First-principles data

Q: What does r2SCAN+rVV10 give for Al5S8 (F-43m)?
A: The highest magnetic moment on any atom is 0.15 μ_B, the spontaneous magnetization is 0.05 T, the spin polarization ratio at the Fermi energy (absolute value) is 67 % and the energetic preference for ferromagnetism over the lowest-lying alternative ordering is 4 meV per magnetic atom.

Q: What does Boltzmann equation in the hybrid HSE06 give for Rb3PdO2 (Pnnm) (temperature: 300)?
A: The mean relative phonon linewidth at 300 K (BTE, HSE06) is 13.87 %.

Task: estimate the r2SCAN meta-GGA result for ThWB4 (Cmmm).
Answer: K_0 235 GPa

Q: What does Boltzmann equation in r2SCAN+rVV10 give for Er3ScS6 (P21/m)?
A: The r2SCAN BTE coherent share of κ_lat at 300 K is 6.31 %, the κ_ph anisotropy ratio (max/min, 300 K, r2SCAN-BTE) is 1.75, the κ_lat along the lowest-conductivity axis (T = 300 K, BTE, r²SCAN) is 2.75 W m⁻¹ K⁻¹, the r2SCAN Boltzmann-equation mean phonon linewidth relative to frequency at 300 K is 1.56 % and the average lattice thermal conductivity at 300 K (r2SCAN+rVV10) is 3.49 W m⁻¹ K⁻¹.

Task: estimate the r2SCAN meta-GGA result for a (20-1)-oriented surface of Sr3Ge2N2 (P21/m).
Answer: work function 2.86 eV

Task: estimate the r2SCAN meta-GGA result for LaNiBN (P4/nmm).
Answer: enthalpy of formation -1.04 eV atom⁻¹

Q: What does r2SCAN+rVV10 give for Y2MoTe3O12 (Pnma)?
A: The crystal density is 5.64 g cm⁻³, the decomposition energy (negative if stable) is -26 meV atom⁻¹ and the cohesive energy per atom is 5.38 eV atom⁻¹.

Q: What does r2SCAN meta-GGA give for Cd2SiO5 (Imm2)?
A: The maximum directional lattice thermal conductivity at 300 K from the Boltzmann transport equation with r2SCAN is 1.46 W m⁻¹ K⁻¹.